DFT results

1. Fe3B7O13Cl (R3c, #161): PBEsol+DMFT maximum PM-phase persistent d-shell moment 3.880 μB, maximum equal-time d-shell moment 3.896 μB
2. Ta5Mo4 (110) (I4/mmm, #139), film thickness 20.4 Å: HSE calculated band-gap energy 0.00 eV
3. AlB2-type MnB2, Y substituting for Mn, 1 in 8: optB86b-vdW density of states within about 0.4 eV of the Fermi energy 0.370 states/eV per atom, spin polarisation in the vicinity of the Fermi level 4.10 %, net spin magnetization integrated over the cell 2.261 μB, maximum spin magnetic moment on a single atom 2.591 μB
4. ZrN (P-62m, #189): v2-sregTM density of states within about 0.4 eV of the Fermi energy 0.581 states/eV per atom
5. Mn2FeAl (F-43m, #216), Al_{Mn}^{0} center (next to 4 Fe and 4 Mn), pure-element reservoirs, 32-atom supercell: MACE-MPA-0 (machine-learned potential) formation enthalpy -0.41 eV
6. Hf3Zr3GaBi2 (P-62m, #189), Hf_{Zr}^{0} center, pure-element reservoirs, 27-atom supercell: r2SCAN+rVV10 formation enthalpy 0.45 eV
7. Ti2W5C3N4 (P3m1, #156), P_{N} center (site 2 of 4), P doping level: 25%: HSE density of states within about 0.4 eV of the Fermi energy 0.275 states/eV per atom
8. Ca2MgO3 (P-3m1, #164), As_{O} center (next to 3 Ca and 3 Mg), 1 out of 12: r²SCAN substitution energy 8.09 eV
9. WRh3 (P63/mmc), Ir substituting for W, 1 in 6: r2SCAN+rVV10 density of states within about 0.4 eV of the Fermi energy 0.862 states/eV per atom
10. Sc5Te8 (C2/m, #12), Vac_{Te}^{0} center (site 2 of 3), 26-atom simulation cell: WC density of states within about 0.4 eV of the Fermi energy 0.092 states/eV per atom
11. Mg3Cd3STe5 (P3m1, #156), Vac_{Cd}^{0} center (next to 4 Te), 48-atom simulation cell: HSE calculated largest energy gap near the Fermi level 1.306 eV, calculated occupied-unoccupied gap 0.000 eV
12. SnSi2Ge3 (Pmm2, #25), Ga_{Sn} center (site 2 of 2), 1 out of 8: GGA-PBEsol substitution energy -0.16 eV
13. Zr2Ti3Ge4 (010) (P2_1/c, #14), film thickness 6.9 Å: HSEsol vacuum work function 3.26 eV
14. SrCaIrAuIn4 (P1): HSE calculated band-gap energy 0.00 eV
15. Sc4Cu2GaAl (R-3m, #166), Pb_{Al} center, 1 out of 4: GGA-PBEsol substitution energy 0.03 eV
16. Fe2RhAu5Al4 (I4/mmm, #139): GGA-PBEsol E_form -0.29 eV/atom
17. Co2HfSi2 (I4/mmm, #139), Nb_{Si} center, 1 out of 10: HSE substitution energy 4.20 eV
18. alpha-SrGeP2O8, Vac_{P}^{0} center, 48-atom simulation cell: vdW-DF net spin magnetization integrated over the cell 1 μB, maximum spin magnetic moment on a single atom 0.690 μB
19. Mo2P (I4/mcm, #140): r²SCAN mean atomic volume 14.0 Å³ per atom
20. D019 Fe3Ga (10-10) (P6_3/mmc, #194), film thickness 4.4 Å: HSE density of states within about 0.2 eV of the Fermi energy 0.408 states/eV per atom, spin polarisation in the vicinity of the Fermi level -4.49 %, maximum spin magnetic moment on a single atom 2.945 μB
21. VMnFeCo (110) (F-43m, #216), film thickness 6.0 Å: GGA-PBEsol (remark: doubtful) vacuum work function 4.84 eV
22. Mg2PbSnSe4 (Pmm2): PBE0-1/3 calculated largest energy gap near the Fermi level 2.083 eV, calculated occupied-unoccupied gap 2.083 eV
23. MgCu2Zn10 (P-1): r²SCAN (remark: doubtful: the k-mesh, or the interpolation on it, may be too coarse) cell length a 5.042 angstrom, b-axis length 6.437 angstrom, c lattice constant 6.649 angstrom
24. TiSe2 (R-3m, #166), ultrathin sheet, 2 monolayers: HSE06+D3(BJ) density of states within about 0.2 eV of the Fermi energy 0.116 states/eV per atom